Within DFT-PBEsol, VTa3 (space group P2/m, #10) (+1.6% biaxial strain in the (001) plane, other dimensions held) is found to have a mean NN distance of 2.772 Å, a minimum first-shell distance around Ta of 2.761 Å and a maximum distance from Ta to its first-shell neighbors of 3.345 Å. SnSbCl (space group P3m1, #156) (at 4 GPa) was studied in r2SCAN+D3(BJ), where its volume per atom equals 27.4 A^3/atom. B2NP (space group Cmm2, #35) (at 1 GPa) was studied in r2SCAN+D3(BJ), where its calculated band gap equals 0.76 eV. rhombohedral CsGeI3 (+1% biaxial strain in the (11-20) plane) was studied in DFT-PBEsol, where its out-of-plane strain ε⊥ for the (11-20) orientation equals -0.626 %. ordered Cd0.2Hg0.2Zn0.6Te (space group Cm, #8) was studied in DFT-PBEsol, where its volume per atom equals 30.4 A^3/atom. rock-salt GaN (space group Fm-3m) (-1.5% biaxial strain in the (001) plane) was studied in TASK, where its calculated minimum direct band gap equals 3.347 eV. Experimentally, unstrained GaN (2H, P63mc) has a band gap of 3.4 eV. Within DFT-r2SCAN, Ag3PS3 (space group R3c) is found to have a direction-averaged hole mass mh (harmonic mean) of 0.565 m₀. Within DFT-PBEsol, NbKS3 (space group R3m, #160) (remark: doubtful: the gap is so narrow that the bands may be inverted) is found to have an effective mass of electrons of 0.42 m₀.